Computed values

## Nb2PdS6 in C2/m
r²SCAN+rVV10 results
CIE L*: 66
CIELAB red-green coordinate a*: 0.00
b* coordinate in CIELAB colour space: 0.00
metric chroma C*ab: 0.00

## Ta2VSi2 in P4/mbm
r2SCAN results
compression modulus: 212 GPa

## Hf-Zr-Ag compound HfZrAg6 in Pmm2
r2SCAN results
free-carrier plasma frequency: 3.84 eV
root-mean-square Fermi velocity: 4.21 ×10⁵ m/s
ρλ: 14.8 ×10⁻¹⁶ Ω m²
lowest plasma frequency ωp: 3.28 eV
largest principal plasma frequency: 4.73 eV
product of resistivity and electron mean free path along the most favourable axis: 9.71 ×10⁻¹⁶ Ω m²

## SnTlIF2 in P21/m
HSE06 results
theoretical min. direct gap: 3.22 eV
theoretical fundamental gap including spin–orbit effects: 2.79 eV
theoretical minimum vertical band gap in the presence of SOC: 2.99 eV

## AuYOS in P2221
r²SCAN shifted to the HSE06 gap results
direct absorption onset at α = 1 μm⁻¹: 3.29 eV
theoretical blueshift of the absorption onset from the bandgap: 0.30 eV
direct absorption onset at α = 10 μm⁻¹: 3.66 eV
α_dir(589 nm): 0.00 per μm
ideal solar cell efficiency for a 0.5 μm thick absorber with direct absorption only: 2.1 %

## rubidium protactinium neptunium oxide (Rb2PaNp3O12) in P1
r2SCAN results
effective mass of electrons in the [111] direction: 2.2 m_0

## vanadium(IV) carbonate (V(CO3)2) in I-42d
HSE06 results
largest unsigned sphere-projected magnetic moment among vanadium sites: 0.80 μ_B

## C22H26CdCl2N6O12 in P-1
r²SCAN + SOC results
spin splitting ΔEVB: 0.00 meV
valence-band spin-splitting strength αv: 0.00 eV Å
spin-orbit-induced spin splitting in the conduction band: 0.00 meV
linear spin-splitting coefficient of the conduction band: 0.00 eV Å

## Ca-Pt-In compound Ca2PtIn8 in P4/mmm
r2SCAN results
CIE L*: 89
CIELAB red-green coordinate a*: 0.00
b* coordinate in CIELAB colour space: 2
metric chroma C*ab: 2

## Ca-Ga-Al compound Ca2GaAl7 in P4mm
r2SCAN results
ρλ along the worst axis: 41.9 ×10⁻¹⁶ Ω m²

## C16H8BrClF3NO in P-1
r²SCAN+rVV10 results
shortest C–Br distance: 1.87 Å

## KCsPo2 in P-6m2
r²SCAN+rVV10 shifted to the HSE06 gap results
refractive index perpendicular to the c axis at 589 nm: 2.02
nc(589 nm): 3.44

## C20H22Mo2N2O8 in P-1
r²SCAN+rVV10 results
Pugh ratio (K/G): 1.75
longitudinal sound velocity: 3.49 km/s
shear-wave speed cs: 1.99 km/s
Debye-averaged speed of sound: 2.21 km/s
TD: 310 K
κL,min: 0.92 W/m·K

## C8H20O4P2Se5 in P-1
r²SCAN+rVV10 results
shortest C–H distance: 1.09 Å
shortest C–O distance: 1.46 Å
shortest P–O distance: 1.58 Å
shortest P–Se distance: 2.08 Å
nearest-neighbour spacing d(Se–Se): 2.36 Å

## CdKSbSe3 in P21/m
r²SCAN+rVV10 results
⟨V_Bader⟩(K): 21.7 Å3
⟨V_Bader⟩(Cd): 20.3 Å3
⟨V_Bader⟩(Sb): 23.4 Å3
⟨V_Bader⟩(Se): 36.5 Å3

## Ru-Rh-Pt compound RuRh5Pt6 in Immm
r2SCAN results
⟨V_Bader⟩(Ru): 13.1 Å3
⟨V_Bader⟩(Rh): 13.5 Å3
⟨V_Bader⟩(Pt): 15.6 Å3